Calculated properties

formula, system, functional, remark, ¹⁷O NMR quadrupolar coupling parameter C_Q [MHz]
a-InGaZnO4 (cooling rate 270 K/ps), "O atom (bonded to 2 In and 1 Ga; to 3 In and 1 Ga without the defect; 3.62 Å from the defect) at an O vacancy (charge +2; the missing O was bonded to 1 In, 1 Ga and 1 Zn; nearest metals Zn at 2.1 Å, In at 2.5 Å, Ga at 3.0 Å, Ga at 3.1 Å and Ga at 3.5 Å)", LAK on r2SCAN geometries, such values missed their lab check; a learned potential made the glass, 3.90